{"formula": "aqueous reaction H3PO4 + [SiF3(OB(OH)3)]⁻ → SiF3(OP(O)(OH)2) + [B(OH)4]⁻", "case": "undissociated species, c = 1 mol/L, pure H2O as implicit solvent only", "xc": "ωB97M-V/C-PCM//B3LYP-D4", "remark": "checked against only a few measurements", "free-energy change ΔG from reactants to products at 25 °C [kJ mol⁻¹]": 62.0}
{"formula": "hydroxylated α-cristobalite SiO₂(101) with 4.9 single silanols per nm²", "case": "reaction O-H* + SiMe3(NEt2) → O-SiMe2(NEt2)* + CH4 (first ligand exchange), surface cell area 1.63 nm²", "xc": "RPBE//r2SCAN+rVV10", "remark": "not checked against measurements", "reactant adsorption energy (negative if bound) [eV]": 0.21, "ΔE_rxn from the separated reactants to the separated products [eV]": -0.83, "E(separated products, best site found) − E(separated reactants) [eV]": -1.13, "reaction energy to the adsorbed product state, referenced to the separated reactants, before desorption [eV]": -0.71, "product desorption energy [eV]": -0.12}
{"formula": "stepped Ru(101̄5) with one Ru atom at a depth of 3.9 Å replaced by O", "case": "O displaced from the lattice site after relaxation", "xc": "r2SCAN+rVV10 on rescaled rev-vdW-DF2 geometries", "remark": "the same calculation in rev-vdW-DF2 missed its lab check on pure metals", "formation energy of substitutional O on the Ru site relative to H₂O(g) − H₂(g) and Ru(s) [eV]": 3.70}
{"formula": "amorphous HfO₂ surface with an OH density of 6.7 nm⁻²", "case": "reaction [C4H10O3P]H* + MoCl5 → [C4H10O3P]MoCl4* + HCl at a full inhibitor layer of butylphosphonic acid (bound by BuPO3H2 + OH* → PC4H10O3* + H2O; 3.3 per nm²), A = 1.19 nm², P = 10 Pa", "xc": "transition-state theory on optB88-vdW//r2SCAN+rVV10", "remark": "not checked against measurements; an unconfirmed saddle; one patch of a glass that a learned potential made; with estimated vibrations", "lg(k/s⁻¹) for the reaction starting from the adsorbed state, 400 °C": 6.7}
{"formula": "electron-attachment-induced cleavage of vapor-phase CrOF₂ into neutral CrOF and the atomic fluorine anion", "xc": "B2GP-PLYP-D3(BJ)//ωB97X-D3(BJ)", "remark": "not checked against measurements; spin-contaminated", "thermochemical threshold at 0 K [eV]": 1.61}
{"formula": "β-Si₃N₄ (0001) with surface densities of 6.0 nm⁻² for NH₂ and 6.0 nm⁻² for NH", "case": "C atom (in C10H24N3W; bonded to 3 H and N; one of 2 alike) of the adsorbed product of the step N-H* + W(NtBu)2(NMe2)2 → N-W(NtBu)2(NMe2)* + HNMe2, adsorbed at an areal density of 0.67/nm²", "xc": "r2SCAN+rVV10", "remark": "the product may have lower forms", "smallest bond length d(C–H) [Å]": 1.09, "maximum bond distance r_max(C–H) [Å]": 1.10, "bond length d(C-N) [Å]": 1.45, "height z (z = 0 at the top heavy atom of the adsorbate-free surface) [Å]": 2.8}
{"formula": "otherwise clean Ge(001)-2x1 strained in plane by +1.5%", "case": "reaction Cl* + H* → HCl(g) (recombinative desorption) at neighbouring atoms of two dimers in one row (Ge-Cl and Ge-H), surface cell area 2.64 nm²", "xc": "transition-state theory on RPBE//r2SCAN+rVV10", "remark": "r2SCAN+rVV10 missed its lab check on barriers; the products lie above the transition state", "lg(k/s⁻¹) at 300 °C": 2.4, "lg(k/s⁻¹) at 400 °C": 4.0, "lg(k/s⁻¹) at 500 °C": 5.1}
{"formula": "bare (0001) surface of α-Al₂O₃", "case": "etch step (*Br)2(*O)3AlBr → the surface without it + AlBr3(g) (AlBr3 leaving; once the site has reacted with 3 HBr), 1.37 nm² supercell", "xc": "rev-vdW-DF2//r2SCAN+rVV10", "remark": "not checked against measurements; other bonds change too", "energy change on reaction to the separated products [eV]": 5.52}
{"formula": "SiCl₂SiCl₃* → SiCl₃* + SiCl₂* on Co/Si-terminated CoSi(100)", "xc": "harmonic transition-state theory on RPBE//rev-vdW-DF2", "remark": "the saddle has no imaginary mode on a rigid slab; the barrier may be far too high, as the path may not begin at the reactant's lowest pose", "log10 of the reverse rate constant in s⁻¹ at 300 °C, per site at unit coverages": 6.4}
{"formula": "electron-attachment-induced cleavage of vapor-phase NbF₃ into neutral NbF₂ and the atomic fluorine anion", "xc": "PBE0-D3(BJ)//ωB97X-D3(BJ)", "remark": "not checked against measurements; a ground state's spin is unsure", "thermochemical threshold at 0 K [eV]": 2.36}
{"formula": "perovskite SrHfO3 with 1 Sc for Hf and 1 Nb for Hf in 8 formula units", "case": "lowest arrangement found, stress-free, space group P-1, pseudocubic axes a ≤ b ≤ c", "xc": "r2SCAN+rVV10", "remark": "not checked against measurements", "unit cell parameter a [Å]": 4.060, "b-axis lattice constant [Å]": 4.064, "unit-cell dimension c [Å]": 4.065, "formula-unit volume [Å3]": 67.07, "mean octahedron–anion–octahedron bond angle [°]": 158.3, "maximum absolute deviation of the lattice angles α, β, γ from 90° [°]": 0.2}
{"formula": "amorphous Si2N2O with 1.7 NH2, 3.4 OH and 3.4 NH per nm²", "case": "C atom (in C5HF6O2, which has no bond to the surface; bonded to H and 2 C) of reacted hexafluoroacetylacetone (enol) (split into C5HF6O2 (with no bond to the surface) and H (on N)), adsorbed at an areal density of 0.85/nm²", "xc": "HSE06 ΔSCF on r2SCAN+rVV10 geometries", "remark": "its lab check passed, but had no case like this; one small patch, and a learned potential made the glass; the surface is metastable, as it has a lower form; other products may be lower", "C 1s core-electron binding energy (CEBE) from the adsorbate-free substrate's vacuum level on a scale anchored to one measured line [eV]": 288.98}
{"formula": "amorphous InGaZnO4", "case": "O atom (bonded to 2 In, 1 Ga and 1 Zn; 3.42 Å from the defect) at an O vacancy (charge 0; the missing O was bonded to 2 In and 1 Zn; nearest metals Zn at 1.7 Å, In at 1.8 Å, In at 2.2 Å, Zn at 2.7 Å and Zn at 3.1 Å)", "xc": "HSE06 on r2SCAN geometries", "remark": "such values missed their lab check; a learned potential made the glass", "electric quadrupole coupling constant C_Q of the O-17 nucleus [MHz]": -2.76}
{"formula": "gaseous AlCl3(CO)", "case": "name: carbonyltrichloroaluminium", "xc": "ωB97M-V//ωB97X-D3(BJ)", "E(cation, optimized) − E(cation, neutral geometry) [eV]": -0.61, "E(anion//anion) − E(anion//neutral) [eV]": -1.18}
{"formula": "InAs (F-43m) with Te on 1.56% of the As sites (2.8×10²⁰ cm⁻³)", "case": "periodic array of neutral dopants, at the undoped r2SCAN+rVV10 lattice, no spin-orbit coupling", "xc": "LAK on r2SCAN geometries", "remark": "the same calculation in HSE06 missed its lab check", "theoretical energy gap change due to doping, between the band edges of host character [eV]": 0.011}
{"formula": "non-crystalline In–Ga–Zn oxide with [In]:[Ga]:[Zn] = 1:1:2", "case": "In atom (neighbours O at 2.12, 2.16, 2.17, 2.21, 2.24 and 2.26 Å; nearest metal Zn at 2.94 Å; 4.4 Å from the defect) at an O vacancy (charge +1; the missing O was bonded to 2 In, 1 Ga and 1 Zn; nearest metals Ga at 1.9 Å, In at 2.1 Å, Zn at 2.5 Å, In at 2.7 Å and Ga at 3.0 Å)", "xc": "HSE06 on r2SCAN geometries", "remark": "a learned potential made the glass; this form is never the stable one in HSE06", "s contribution to the local spin moment in the PAW sphere [electrons]": 0.002, "p-orbital spin population in the atom's PAW sphere [electrons]": 0.000, "d-projected spin population within the atomic PAW sphere [electrons]": 0.000}
{"formula": "bare Cu(111)", "case": "ordered monolayer of the thiol C12H23F3S (R-SH → RS* + ½ H2, R = 12,12,12-trifluorododecyl)", "xc": "optB88-vdW on rev-vdW-DF2 geometries", "remark": "this kind of calculation missed its lab check; without the metal adatoms that real thiolates bind", "molecular areal density of lowest energy per molecule (candidates 3.04, 3.64 and 4.55) [molecules/nm²]": 3.04}
{"formula": "InP", "sg": "#216", "case": "In-site Be in the core of the 90° In-core Shockley partial, Burgers vector 1/6⟨112⟩, line along ⟨110⟩, glide plane (111), core structure: glide set, with the double-period reconstruction, one defect per 16.7 Å of line", "xc": "DFT (r2SCAN)", "remark": "this method missed its lab check in Si; includes the potential of a charged line, which depends on the cell", "binding energy to the dislocation, positive if they attract, Fermi level 64% of the way up the gap, charge +1 at the core and -1 in the bulk [eV]": 0.64, "defect–dislocation binding energy for q = -1, positive for attraction [eV]": -0.07}
{"formula": "surface decomposition of W(CH₃NCH₂)* to W* + CH₃NCH₂* over W(110)", "xc": "r2SCAN+rVV10//rev-vdW-DF2", "remark": "this method puts whole depositions too far uphill", "ΔE_r (each adsorbed species calculated separately) [eV]": -0.37}
{"formula": "initially bare wurtzite ZnO(10-10), after adsorbing 6.0 HBr per nm²", "case": "removal of one surface atom as ZnBr2(g), 1.34 nm² cell", "xc": "RPBE//r2SCAN+rVV10", "remark": "not checked against measurements; a rebuilt layer, which a real surface needn't reach; an upper bound", "lowest-energy removal cost among the sites examined, any ligands taken off the surface [eV]": -0.12}
{"formula": "wurtzite AlN", "case": "substitutional B on the Al site (B_Al), charge 0, atom: N with 1 B at 1.68 Å and 3 Al at 1.93 to 1.94 Å, 1.7 Å from the defect", "xc": "DFT (r2SCAN)", "ground-state partial charge on nitrogen from Bader analysis [e]": -2.32, "change in N Bader charge relative to the perfect crystal [e]": 0.08}
{"formula": "hydrogenated amorphous SiCN with 21 atomic percent hydrogen (simulated as Si₄₆N₃₂C₂₆H₂₈)", "case": "one He atom, at the bottleneck in one glass model, encircled by 6 Si, 4 C and 2 N atoms, centred 1.35 Å from the closest atom of the undistorted host, tightest contact 1.80 Å from guest He to host H", "xc": "transition-state theory on r2SCAN+rVV10", "remark": "not checked against measurements; the glass is a bond-switching model; uncertain by an order of magnitude or more; a real film may be far more permeable", "log₁₀[P/(mol m⁻¹ s⁻¹ Pa⁻¹)] (that cell, dilute gas, 25 °C)": -35.8, "log₁₀[P/(mol m⁻¹ s⁻¹ Pa⁻¹)] (that cell, dilute gas, 200 °C)": -27.6, "log₁₀[P/(mol m⁻¹ s⁻¹ Pa⁻¹)] (that cell, dilute gas, 400 °C)": -23.4}
{"formula": "the reaction Rh(CH2CHCH2)3* → Rh(CH2CHCH2)2(CH2CHCH)* + H* on Rh(111) precovered with 5.1 O per nm²", "case": "1.57 nm² cell", "xc": "harmonic transition-state theory on optB88-vdW//rev-vdW-DF2", "remark": "the same calculation in rev-vdW-DF2 missed its lab check on clean surfaces' barriers; any barrier to entering the layer is left out; may be too fast, as any rise to the separated fragments isn't counted", "log10 of the reactive sticking coefficient at 300 °C, neglecting site blocking by the layer": -0.1}
{"formula": "AlIr", "sg": "#221", "case": "N atoms dispersed at random in the lattice interstices, 2.8 defects/100 lattice sites, MLIP-chosen starting site, stationary atoms, direction-averaged", "xc": "r2SCAN + Kubo-Greenwood on PBEsol geometries", "remark": "not checked against measurements; the extrapolation to zero broadening is over 20% unsure; spin-orbit coupling, which is left out, would probably raise it; the interstitials may not be on their most stable site; another site could change it twofold or more; many interstitials left their starting site", "residual (zero-temperature) resistivity [micro-ohm cm]": 65.5, "specific residual resistivity of the defects ρ_0/c [μΩ cm per % of sites]": 23}